DFT results

Crystal & Symmetry & Method & Structural energy difference relative to the P3m1 form [meV atom⁻¹] \\
\hline
6H-SiC & P63mc & GFN1-xTB (tight binding) & -664.4 \\